compound & symmetry & case & theory & remark & result \\
\hline
NbHf$_2$TiC$_4$ & C2/m & (010) surface, 7.9 Å thin film & PBEsol & - & workfunction 3.76 eV \\
CuPt-ordered Ga$_{0.5}$Al$_{0.5}$As & R3m & (11-20) surface, 8.0 Å thin film & PBE & - & ionisation energy 5.16 eV \\
Al3Ag & Pm-3m & (111) surface, 9.4 Å film & RPBE & - & calculated E$_g$ 0.00 eV \\
PbSiGe$_2$ & R3m & $\mathrm{Ga_{Pb}}$ defect, 14.3% Ga doping & PBE & - & length of lattice vector a 4.180 Å; cell length c 21.00 Å; ⟨d⟩ from the doped site to its 4 NNs 2.484 Å; relative change in volume per atom -2.743 % \\
delafossite silver aluminate & R-3m & (11-20) surface, 5.8 Å thin film & PET-MAD-S 1.6 (machine-learned potential) & - & surface energy 1.29 J/m2 \\
AgKSiO$_3$ & C2/c & (001) surface, 5.0 Å thin film & r²SCAN & - & electron affinity (EA) 1.54 eV \\
SnTiSr$_2$O$_6$ & I4/m & - & PBEsol & - & calculated E$_g$ 3.07 eV \\
fluorite-type LuH2 & Fm-3m & neutral H vacancy, 24-atom cell, H-rich & PBE & doubtful: it includes the strain energy of another functional's geometry & formation energy E$_f$ 1.44 eV \\
Ti$_2$PbBaO$_6$ & I4mm & neutral $\mathrm{Ba_{i}}$ defect, supercell size: 30 atoms, reference: pure elements & PBEsol & doubtful & formation energy E$_f$ 6.13 eV \\
Al3PSbAs & Cm & - & SCAN & doubtful: it includes the strain energy of another functional's geometry & formation energy -0.48 eV atom⁻¹ \\
Pb$_6$S$_5$Se & P-3m1 & neutral $\mathrm{v_{S}}$ defect (site 3 of 3), simulation box of 36 atoms & PBEsol & - & average nearest-neighbor outward relaxation at the defect site -0.068 Å; maximum host-atom displacement Δr$_{max}$ 0.080 Å \\
B$_4$P$_2$AsBi & Pmm2 & - & GFN1-xTB (tight binding) & - & volume 13.9 Å^3/atom \\
C$_3$Si$_2$ & R3m & neutral $\mathrm{v_{Si}}$ defect (site 1 of 4), simulation box of 40 atoms & HSEsol & doubtful: the moment doesn't fit the electron count, so bands are partly filled on this k-mesh & calculated highest occupied to lowest unoccupied eigenvalue gap 0.000 eV; total magnetic moment per cell 1.5 μ_B; largest on-site spin moment 0.139 μ_B \\
SnPbSe$_2$ & P1 & neutral $\mathrm{v_{Sn}}$ defect (site 1 of 3), simulation box of 24 atoms & PBEsol & - & average nearest-neighbor outward relaxation at the defect site 0.084 Å; maximum host-atom displacement Δr$_{max}$ 0.189 Å \\
ordered AlP$_{0.5}$As$_{0.5}$ & R3m & $\mathrm{Se_{P}}$ defect (site 1 of 2), 1/8 substitution & PBEsol & - & length of lattice vector a 3.956 Å; cell length c 38.51 Å; ⟨d⟩ from the doped site to its 4 NNs 2.540 Å; relative change in volume per atom 0.382 % \\
Sn$_2$GeSe$_6$ & C2/m & nanosheet, 1-layer-thick film & PBE+D3(BJ) & - & electron affinity (EA) 5.41 eV \\
Si2GeSn & P3m1 & neutral Si vacancy (next to 1 Ge and 3 Sn), 36-atom cell, from the pure elements & r2SCAN+rVV10 & doubtful: it includes the strain energy of another functional's geometry & formation energy E$_f$ 1.30 eV \\
cubic pyrochlore calcium pyroniobate & - & $\mathrm{Zr_{Nb}}$ defect, 1/8 substitution & PBE & doubtful: it includes the strain energy of another functional's geometry & substitution energy -0.43 eV \\
ordered Hf$_{0.5}$Ti$_{0.5}$N & P4/mmm & (110) surface, 6.5 Å thin film & LDA & - & surface energy 1.78 J/m2 \\
HgCd$_2$Cl$_6$ & - & neutral $\mathrm{v_{Cd}}$ defect in a sheet, simulation box of 27 atoms & HSE06@PBE & - & calculated largest E$_g$ near the Fermi energy 3.343 eV; calculated highest occupied to lowest unoccupied eigenvalue gap 0.860 eV; total magnetic moment per cell 1.998 μ_B; largest on-site spin moment 0.145 μ_B \\
In$_2$BAs$_3$ & P3m1 & (11-20) surface, 6.0 Å thin film & PBEsol+D3 & - & electron affinity (EA) 4.15 eV \\
pyrochlore Y2Ge2O7 & Fd-3m & - & PBEsol0 & - & calculated largest E$_g$ near the Fermi energy 5.426 eV; calculated highest occupied to lowest unoccupied eigenvalue gap 5.426 eV \\
alpha-strontium disilicide & - & $\mathrm{As_{Si}}$ defect, 1/16 substitution & r2SCAN+rVV10 & - & calculated highest occupied to lowest unoccupied eigenvalue gap 0.000 eV \\
PtSSe & P2$_1$/m & nanosheet, 2-layer slab & LDA & - & ionisation energy 5.25 eV \\